{"compound": "Nb₇MoN₈", "space_group": "Pmm2", "system": "neutral V_Nb center (site 5 of 5), 32-atom cell", "method": "rev-vdW-DF2", "N(E) within ~0.4 eV of EF [states/eV per atom]": 0.291}